Simulation summary

Formula  Case  Method  Remark  Segregation energy from the ninth atomic layer to the top atomic layer (negative if favourable) [eV]  Segregation energy from the ninth atomic layer to the second atomic layer (negative if favourable) [eV]  Segregation energy from the ninth atomic layer to the third atomic layer (between the dimer rows) (negative if favourable) [eV]  Segregation energy from the ninth atomic layer to the third atomic layer (under a dimer row) (negative if favourable) [eV]  Segregation energy from the ninth atomic layer to the fourth atomic layer (between the dimer rows) (negative if favourable) [eV]  Segregation energy from the ninth atomic layer to the fourth atomic layer (under a dimer row) (negative if favourable) [eV]
clean Si(001)-(2×1) under −1.5% biaxial strain  neutral Pb atom on Si's site, surface supercell of 2.29 nm²  HSE06-D3(BJ)//r2SCAN+rVV10  r2SCAN+rVV10 missed its lab check  -1.75  -0.37  -0.35  -0.10  -0.31  0.15